Task: estimate the EAM (force field) result for Ti3WAlCo in Amm2.
Answer: Voigt–Reuss–Hill shear modulus 35.17 GPa, Young's modulus (Voigt–Reuss–Hill average) 96.56 GPa, Poisson's ratio (Voigt–Reuss–Hill average) 0.373, longitudinal sound velocity vl (polycrystalline) 4.980 km s⁻¹, isotropic aggregate VS 2.244 km s⁻¹ and Debye temperature from elastic constants 296.7 K

Q: What does DFT-PBEsol give for Si-III (uniaxial [001] strain of +3.6%)?
A: The strain energy is 11.32 meV atom⁻¹ and the uniaxial stress (+ tensile, − compressive) is 5.468 GPa.